[DD-PBE0 + transition-state theory with r2SCAN prefactors] hydrogen interstitial (H_i) in a-In-Ga-Zn-O with In:Ga:Zn = 3:1:1, independent structural model 8 with 168 atoms (remark: a learned potential made the glass; the activation energy is too high, to judge by measurements): log10 diffusion coefficient (cm²/s) of the defect with charge +1 at T = 100 °C = -20.5, log10 diffusion coefficient (cm²/s) of the defect with charge +1 at T = 200 °C = -16.2, log10 diffusion coefficient (cm²/s) of the defect with charge +1 at T = 300 °C = -13.5, log10 diffusion coefficient (cm²/s) of the defect with charge +1 at T = 400 °C = -11.5
[r2SCAN] an O vacancy near the interface of Al2O3 on 4H-SiC(0001), 5.9 Å into the amorphous Al2O3 from interface 1, the Si face, (0001), of 4H-SiC against Al2O3, at a site bonded to 3 Al (remark: one site in one model; a metastable level in HSE06; includes a wider rearrangement of the stack; not converged with the cell's size; a lower structure may be missing; the same calculation in HSE06 missed its lab check): (+2/+1) charge transition level above the VBM of 4H-SiC = 1.60 eV
[binary-encounter-Bethe (BEB) theory on Hartree-Fock orbitals with an ωB97M-V threshold] gaseous ZnFI, name: fluoroiodozinc (remark: not checked against measurements): electron collisional ionisation rate coefficient in a Maxwellian plasma with kT_e = 2 eV = 3.2e-16 m³/s, electron collisional ionisation rate coefficient in a Maxwellian plasma with kT_e = 3 eV = 2.5e-15 m³/s, electron collisional ionisation rate coefficient in a Maxwellian plasma with kT_e = 5 eV = 1.4e-14 m³/s, electron collisional ionisation rate coefficient in a Maxwellian plasma with kT_e = 10 eV = 6.6e-14 m³/s
[harmonic transition-state theory on r2SCAN+rVV10//rev-vdW-DF2] CH₂OH* -> HCHO* + H* on IrSi(011) with Si termination, in the b < a < c setting (remark: the same calculation in rev-vdW-DF2 missed its lab check on barriers): log10 k_fwd (s⁻¹) at 200 °C = 8.8, log10 k_fwd (s⁻¹) at 300 °C = 9.5, log10 k_fwd (s⁻¹) at 400 °C = 10.0, 300 °C reverse rate constant per site at unit coverages, log10(k/s⁻¹) = 1.8
[PBEsol] a 2-atom Cu cluster on monolayer 1T-SnS2, unreacted with the surface (remark: the same calculation in r2SCAN+rVV10 missed its lab check; a much lower form may have been missed; the flat form isn't level): energy of the heaped or upright form less the flat-lying form = 2.15 eV
[LDA] Be-doped rock-salt MgO (4 Be replacing Mg in 16 formula units), one quasi-random cell, (111) film clamped to the lattice of TiN, space group P1, pseudocubic axes a ≤ b ≤ c (remark: not checked against measurements; for one orientation of the dopants; includes local shifts around the defects): average a-axis polar displacement of magnesium atoms = 0.046 Å, mean Mg polar displacement along the b axis = 0.052 Å, average polar displacement of Mg along c = 0.071 Å, ionic contribution to the polarization based on formal charges = 51.7 μC cm⁻²
[HSE06] one excess H2O in molecular or dissociated (2 OH) form in a-InGaZnO (In/Ga/Zn = 4/1/1), at a site beside a void where it rests at charge 0 as two hydroxyls, with O bonded to In at 2.17 Å, In at 2.22 Å, In at 2.26 Å, and O bonded to In at 2.24 Å, In at 2.24 Å, Fermi level at the conduction band minimum, against water vapour (remark: a learned potential made the glass; not checked against measurements, and a related check on crystals missed; without dispersion; one site in one model; includes a lasting rearrangement of the glass): ΔE_f (charge 0) = -1.16 eV
[r2SCAN+rVV10] tetragonal (P42/nmc) Hf₀.₅Zr₀.₅O₂:Mn with Mn at a cation-site fraction of 9.38% and compensating V_O at an O-site fraction of 4.69%, fully relaxed, single Zr₁₅Hf₁₄Mn₃O₆₁ SQS (remark: the tetragonal cell is distorted, and is tetragonal only on average): ⟨Z*⟩ of Mn = 2.56 e, ⟨Z*⟩ of Hf = 5.24 e, ⟨Z*⟩ of Zr = 5.31 e, ⟨Z*⟩ of O = -2.64 e
[detailed balance with unit sticking on rev-vdW-DF2] Al(C₂H₅)₃/NiAl(110) with mixed Al/Ni termination (remark: this method missed its lab check on binding energies): log10 k_des(200 °C) in s⁻¹ = 6.4, log10 k_des(300 °C) in s⁻¹ = 8.5, log10 k_des(400 °C) in s⁻¹ = 9.9
[HSE06] interstitial O in a stack of amorphous HfO2 between TiN(001) electrodes, 6.3 Å from the electrode's outer plane at interface 1, in the amorphous HfO2, 8.6×10¹³ per cm² (remark: one site in one model; includes a wider rearrangement of the stack; a lone defect's would differ; only one void was searched; not checked against measurements): defect formation energy at the electrode Fermi level, referenced to O₂ molecules = -3.78 eV
[one-shot HSE06 on r2SCAN+rVV10 orbitals and geometries] slab model of the monoclinic HfO₂ (1̄11) surface (P21/c, free-standing, 6 cation layers), without adsorbed species (remark: not checked against measurements; the k-mesh can miss a band edge): mean electron affinity χ of the two faces, referenced to the bulk conduction band minimum = 2.27 eV
[HSE06 on r2SCAN geometries] low-density amorphous structure of InGaZnO₄ at 5.53 grams per cubic centimetre, O atom (bonded to 1 In and 2 Zn; 2.68 Å from the defect) at interstitial H (charge +1; as a hydroxyl; nearest metals Zn at 2.4 Å, Zn at 2.4 Å, Zn at 2.4 Å, Ga at 2.4 Å and In at 2.7 Å) (remark: such values missed their lab check; a learned potential made the glass): ¹⁷O quadrupolar coupling constant C_Q = 5.76 MHz